Computed values

Q: What does PET-OMat-S (machine-learned potential) give for YZr₄O₉ (#1) (under 2.5 GPa pressure)?
A: The volume is 12.3 Å³ per atom.

Task: estimate the MS0 result for HfZr₂C₃ (#156).
Answer: formation energy -0.32 eV per atom

Task: estimate the r²SCAN-L result for NiSnF6 (R-3) (-1% uniaxial strain along [0001]).
Answer: largest spin moment on one atom 1.742 μB, energy relative to the unstrained cell -0.706 meV/atom and uniaxial stress, positive in tension -0.585 GPa

Q: What does HSE06 give for YMg₂SbO₆ (#146)?
A: The computed band gap is 5.31 eV.